Ti3Pt2NiGe3 in P3m1 by r2SCAN => theoretical smallest direct gap 1.346 eV
Cu4Hg2SiGeS8 in Amm2 by LDA => theoretical smallest direct gap 0.205 eV
MgZn3Se4 in Cm by SCAN0 => theoretical smallest direct gap 3.488 eV
HfTiS4 in C2/m by HSE06+D3(BJ) => theoretical smallest direct gap 1.130 eV
Bi2Te3O10 in C2/c, -1.5% equibiaxial strain in (001) by HSE06 => theoretical smallest direct gap 4.038 eV
Ga5Al2N7 in Imm2, Imm2 order with 29% unlike pairs by PBEsol => theoretical smallest direct gap 2.158 eV
PbAg2C2O6 in P-3 by mBEEF => theoretical smallest direct gap 3.386 eV
SrCaAg2AsP in P-3m1, +3% biaxial (0001) strain at constant perpendicular cell length by HSE06 => theoretical smallest direct gap 0.363 eV, energy relative to the unstrained cell 22.29 meV/atom, mean in-plane stress, positive in tension 4.851 GPa